First-principles data

Crystal & Space group & System & measured & Method & Remark & Result \\
\hline
cubic ZrIrNiAl intermetallic & F-43m, no. 216 & substitutional Cd on the Al site (Cd$_{\mathrm{Al}}$), on 1 of 8 sublattice sites & - & DFT-PBEsol & - & N(E) within ~0.4 eV of E$_F$ 0.647 states/eV per atom \\
monoclinic iridium platinum germanide Ir$_3$PtGe$_4$ & Pm, no. 6 & neutral native Ge interstitial (Ge$_{\mathrm{i}}$), 32-atom simulation cell & - & vdW-DF-C09 & - & N(E) within ~0.4 eV of E$_F$ 0.210 states/eV per atom \\
RhPdO2 & R-3m & neutral Rh-on-Pd antisite, 28-atom cell & - & DFT-HSE06 & - & N(E) within ~0.4 eV of E$_F$ 0.091 states/eV per atom \\
hexagonal Ti$_3$Ir$_2$Zn$_3$ intermetallic & P-62m, no. 189 & - & - & HSEsol & - & N(E) within ~0.4 eV of E$_F$ 0.481 states/eV per atom \\
TiNbO4 & Pmma & - & - & DFT-HSE06 & - & N(E) within ~0.4 eV of E$_F$ 0.133 states/eV per atom; spin polarization near the Fermi level 98.23 %; maximum atom-resolved spin moment 0.340 μB \\
UN & Fm-3m & - & ordered moment = 0.75 μB (for U) & MS-B86bl & - & N(E) within ~0.4 eV of E$_F$ 1.677 states/eV per atom; spin polarization near the Fermi level 58.10 %; maximum atom-resolved spin moment 1.143 μB \\
hexagonal PdIn intermetallic & P6/mmm, no. 191 & - & - & DFT-PBEsol & - & N(E) within ~0.4 eV of E$_F$ 0.389 states/eV per atom \\
tetragonal Nb$_2$Mo$_3$ intermetallic & P4/mmm, no. 123 & - & - & DFT-r2SCAN & - & N(E) within ~0.4 eV of E$_F$ 0.586 states/eV per atom \\
rhombohedral indium telluride In$_3$Te$_4$ & R-3m, no. 166 & substitutional Ir on the In site (Ir$_{\mathrm{In}}$) (site 2 of 2), on 1 of 12 sublattice sites & - & r²SCAN+SOC & - & N(E) within ~0.4 eV of E$_F$ 0.214 states/eV per atom \\
Mg2RuCoSb2 & C2/c & - & - & DFT-HSE06 & - & N(E) within ~0.4 eV of E$_F$ 0.375 states/eV per atom; spin polarization near the Fermi level -5.49 % \\
monoclinic SnWS$_2$Te$_2$ & Cm, no. 8 & substitutional Sb on the Te site (Sb$_{\mathrm{Te}}$) (9-fold site), on 1 of 12 sublattice sites & - & r²SCAN+rVV10 & - & N(E) within ~0.4 eV of E$_F$ 0.341 states/eV per atom \\
hexagonal yttrium indium telluride Y$_{10}$In$_3$Te$_3$ & P-62m, no. 189 & neutral antisite Te on the Y sublattice (Te$_{\mathrm{Y}}$) (next to 3 In, 2 Te and 10 Y), 32-atom simulation cell & - & DFT-HSE06 & - & N(E) within ~0.4 eV of E$_F$ 0.638 states/eV per atom \\
L21 AlCu$_2$Mn & - & - & ordered moment = 4 μB (Heusler, for Mn) & OFR2 & - & N(E) within ~0.4 eV of E$_F$ 0.360 states/eV per atom; spin polarization near the Fermi level -7.72 %; maximum atom-resolved spin moment 3.528 μB \\
Hf4Bi7Sb & I-42m & - & - & DFT-HSE06 & doubtful & N(E) within ~0.4 eV of E$_F$ 0.297 states/eV per atom \\
cubic SrNiO$_3$ (strontium nickelate) & Pm-3m, no. 221 & substitutional Zn on the Ni site (Zn$_{\mathrm{Ni}}$), on 1 of 8 sublattice sites & - & r²SCAN+rVV10 & doubtful & N(E) within ~0.4 eV of E$_F$ 0.696 states/eV per atom; spin polarization near the Fermi level -50.11 %; net spin magnetisation per cell 1.998 μB; maximum atom-resolved spin moment 0.746 μB \\
monoclinic Nb$_4$Ta$_2$As$_3$P$_3$ & Cm, no. 8 & - & - & mBEEF & - & N(E) within ~0.4 eV of E$_F$ 0.240 states/eV per atom \\
tetragonal Hf$_2$MnPd$_9$ intermetallic & P4/mmm, no. 123 & - & - & DFT-HSE06 & - & N(E) within ~0.4 eV of E$_F$ 0.258 states/eV per atom; spin polarization near the Fermi level -2.60 %; maximum atom-resolved spin moment 4.533 μB \\
Pd12CuSn3 & P4/mmm & neutral Cu-on-Sn antisite (site 2 of 2), 32-atom cell & - & r²SCAN+SOC & - & N(E) within ~0.4 eV of E$_F$ 0.685 states/eV per atom \\
monoclinic calcium platinum phosphide CaPt$_3$P & Pm, no. 6 & - & - & DFT-PBEsol & - & N(E) within ~0.4 eV of E$_F$ 0.443 states/eV per atom \\
trigonal titanium vanadium nitride TiVN & P3m1, no. 156 & neutral N vacancy (Vac$_{\mathrm{N}}$), 27-atom simulation cell & - & r²SCAN+rVV10 & - & N(E) within ~0.4 eV of E$_F$ 0.557 states/eV per atom \\
La3Pt2Si4 & C2/m & neutral Si interstitial, 27-atom cell & - & HSE12s & - & N(E) within ~0.4 eV of E$_F$ 0.434 states/eV per atom \\
trigonal barium scandium zirconium oxide Ba$_3$Sc$_2$ZrO$_9$ & P-3m1, no. 164 & - & - & DFT-PBEsol & - & N(E) within ~0.4 eV of E$_F$ 0.806 states/eV per atom \\
monoclinic yttrium indium telluride Y$_6$InTe$_5$ & C2/m, no. 12 & - & - & DFT-HSE06 & - & N(E) within ~0.4 eV of E$_F$ 0.362 states/eV per atom \\
trigonal W$_4$Cr$_3$CN$_6$ & P3m1, no. 156 & - & - & SOGGA & - & N(E) within ~0.4 eV of E$_F$ 0.621 states/eV per atom \\